Calculated properties

Calculations on intermetallic Ti3Ir3Al2 (R-3m, no. 166) with r²SCAN yield a volumetric mass density of 10.84 g/cm^3, an energy above the convex hull of competing phases of 252 meV per atom, a cohesive energy of the solid of 6.06 eV per atom and a total DOS at the Fermi energy of 1.00 per eV per atom.

When NbNi (amorphous) is measured, the Young's modulus is 129.4 GPa. Calculations on NbNi (R-3m) with r²SCAN yield a shear elastic modulus of 96 GPa and an E of 249 GPa.

Calculations on double perovskite Ba2NiMoO6 (Fm-3m) with r²SCAN+U yield an average linear thermal expansion coefficient at 300 K from r2SCAN+U in the full quasi-harmonic approximation of 11.4 ×10⁻⁶ K⁻¹ and an absolute ratio of negative- to positive-Grüneisen mode contributions to thermal expansion at 300 K, calculated with r²SCAN+U of 0.00 %.

Calculations on melilite-type Sr2MgSi2O7 with r²SCAN yield a volumetric mass density of 3.69 g/cm^3, an energy above the convex hull of competing phases of -18 meV per atom and a cohesive energy of the solid of 6.11 eV per atom.

Calculations on F1 N1 O1 (P212121, no. 19) (start: r²SCAN) with G₀W₀@r²SCAN yield a lowest direct r2SCAN+G0W0 bandgap of 7.73 eV and an E_g,dir − E_g (G0W0 on r2SCAN) of 0.24 eV.

With r²SCAN, we obtain for CaRuO4 (calcium ruthenium oxide) (Pbcn, no. 60) a bulk modulus B of 86 GPa.

With G₀W₀@r²SCAN (with r²SCAN's spin-orbit coupling added), we obtain for rhombohedral LiNbO3 (R3c, no. 161) a minimum vertical band gap from one-shot GW with spin-orbit coupling of 5.45 eV and a calculated energy difference between the lowest direct and fundamental quasiparticle gaps (G₀W₀ including spin–orbit coupling) of 0.11 eV.

Calculations on intermetallic Ni7Cu3 (C2/m, no. 12) with r²SCAN yield an E_f of 0.06 eV per atom.

With r²SCAN, we obtain for the intermetallic Zr2Ga3 (101) surface (Fdd2, no. 43) a surface energy γ of 1.73 J m⁻².

Calculations on PrAlGe2 (praseodymium aluminum germanide) (P-3m1, no. 164) with r²SCAN yield a bulk modulus B of 74 GPa.

Calculations on Ti3Nb2MoB4 (titanium niobium molybdenum boride) (Amm2, no. 38) with RPBE (remark: −2.01 eV and −2.18 eV on other faces) yield a *OH adsorption energy ΔE from RPBE of -2.478 eV.

With r²SCAN, we obtain for the (110) face of YCo9Si4 (yttrium cobalt silicide) (I4/mcm, no. 140) an E_vac − E_F of 4.02 eV.

With the study of doping limits (r²SCAN, against HSE06's band edges), we obtain for Mg2ZnP2 (magnesium zinc phosphide) (P3m1, no. 156) an n-type pinning energy below the CBM of 0.35 eV, a p-type doping limit relative to the valence band maximum of -0.04 eV and a lower of the two doping limits, each measured into the gap from its band edge of -0.04 eV.

With r²SCAN, we obtain for the (101) face of TbCoGe (terbium cobalt germanide) (Pnma, no. 62) (remark: on (101), next to Co and Tb) an E_FS(H2O dissociation, adjacent fragments, r²SCAN) of -2.36 eV.

With the study of doping limits (r²SCAN+rVV10, against HSE06's band edges), we obtain for SrSn2P2 (R-3m) an n-type pinning energy below the CBM of 0.055 eV and a p-type doping limit relative to the valence band maximum of -2.06 eV.

With r²SCAN, we obtain for Ba3Co10O17 (barium cobalt oxide) (R-3m, no. 166) a volumetric mass density of 6.37 g/cm^3, an energy above the convex hull of competing phases of 28 meV per atom, a cohesive energy of the solid of 5.04 eV per atom and a total DOS at the Fermi energy of 0.50 per eV per atom.

Calculations on Zr2Se (zirconium selenide) (P63/mmc, no. 194) with r²SCAN+rVV10 yield an E_f of -1.04 eV per atom.

Calculations on V3GaC2 (vanadium gallium carbide) (P63/mmc, no. 194) with GGA-PBEsol yield a volumetric mass density of 6.42 g/cm^3, an energy above the convex hull of competing phases of -1 meV per atom and a total DOS at the Fermi energy of 0.55 per eV per atom.

Calculations on MnSn2O6 (manganese tin oxide) (P42/mnm, no. 136) with r²SCAN+U yield an E_f of -1.89 eV per atom.

With r²SCAN, we obtain for B_i in intermetallic Fe9Co7 (Pm-3m, no. 221) a binding energy of a single interstitial B atom of -1.91 eV, a ΔV on adding one B atom of 9.2 Å3 and a Δμ_tot of the cell upon incorporation of a single B atom of -0.38 μ_B.

Calculations on intermetallic Au2ZrGa (Fm-3m, no. 225) with r²SCAN yield an E_f of -0.47 eV per atom.

With r²SCAN, we obtain for intermetallic Ti2Ta3Mo4 (P-3m1, no. 164) a bulk modulus B of 201 GPa.

Calculations on the (001) face of CsGaP (cesium gallium phosphide) (C2/m, no. 12) with r²SCAN+rVV10 yield an E_vac − E_F of 2.11 eV.

With r²SCAN, we obtain for BaCdP (barium cadmium phosphide) (C2/m, no. 12) an E_f of -0.88 eV per atom.

With LDA, we obtain for the (130) surface of LaNi4Si (Cmmm) (no spin) an E_vac − E_F of 4.22 eV.

With GGA-PBEsol, we obtain for Ga1 Ge7 Sc16 Se32 (P-43m, no. 215) an E_f of -1.24 eV per atom.

With r²SCAN, we obtain for Fe3Rh4Si (iron rhodium silicide) (I4/mmm, no. 139) a volumetric mass density of 9.58 g/cm^3, an energy above the convex hull of competing phases of 19 meV per atom, a cohesive energy of the solid of 5.46 eV per atom and a total DOS at the Fermi energy of 0.48 per eV per atom.

With r²SCAN+rVV10, we obtain for Cs2BeTe2 (cesium beryllium telluride) (Ibam, no. 72) an E_f of -1.00 eV per atom.

Calculations on the intermetallic Hf2Pd2In (211) surface (P4/mbm, no. 127) with r²SCAN yield an E_vac − E_F of 4.11 eV.

With r²SCAN, we obtain for the (010) surface of UCoNi (Imma) an E_vac − E_F of 3.79 eV.

Calculations on Hg3BeS4 (mercury beryllium sulfide) (I-42m, no. 121) with r²SCAN+rVV10 yield a crystal elongation from the Wulff construction of 1, a flatness of the crystal's equilibrium form of 1.17, a fraction of the Wulff shape covered by the predominant {hkl} family of 59 %, an area-weighted mean surface energy from the Wulff construction of 0.444 J m⁻², an E_f of a 5 nm nanoparticle of -0.362 eV per atom and a sphericity of the Wulff shape of 0.92.

Calculations on the intermetallic NiCdIn4 (110) surface (I4/mcm, no. 140) (spin polarisation off) with r²SCAN yield a surface energy γ of 0.58 J m⁻².